Computed values

With ωB97X-D3(BJ), we obtain for the pre-reactive complex in the gas-phase reaction of ReF₆ with (CH₃)₂NNH₂ forming Re(CH₃N(CH₃)NH)F₅ and HF (doublet state) a scissile Re–F bond distance of 1.88 angstrom, a Mayer bond order of the reaction's scissile Re–F bond of 0.89, a scissile H–N bond distance of 1.02 angstrom, a Mayer bond order of the reaction's scissile H–N bond of 0.97, a Re-N bond distance (bond that forms during the reaction) of 2.31 angstrom and a bond order (Mayer) of the Re–N bond formed on going from reactants to products of 0.63.